crystal, case, functional, remark, d(N–H) [Å], d(N–Si) [Å], N(surface)-Zr(adsorbate) bond distance [Å]
"NH2/NH-terminated a-Si3N4 (4.3 NH2 nm⁻², 4.3 NH nm⁻²)", "surface N atom (bonded to 2 H and Si, and to Zr of the adsorbate; 0.1 Å above the adsorbate-free surface's top heavy atom) beside intact adsorbed ZrCl4, adsorption density 0.86 nm⁻²", r2SCAN+rVV10, "one small patch, and a learned potential made the glass; the surface is metastable, as it has a lower form", 1.02, 1.77, 2.39